Cd2Zn6S5Se3 (P3m1); HSE06@PBE; calculated smallest valence-to-conduction band gap at the same k-point 1.738 eV
GaScN<sub>2</sub> (R-3m); GW (G0W0@PBE); calculated smallest valence-to-conduction band gap at the same k-point 4.024 eV
SnS, two-dimensional (2D) nanosheet, uniaxial strain ε<sub>xx</sub> = +1.6%, x ∥ shortest lattice vector; HSE (remark: doubtful: the k-points may have missed a band edge, or a crossing of bands); calculated smallest valence-to-conduction band gap at the same k-point 1.898 eV
InAl<sub>2</sub>As<sub>2</sub>Sb (Imm2), uniaxially strained by +1.6% along [010]; HSE; calculated smallest valence-to-conduction band gap at the same k-point 1.340 eV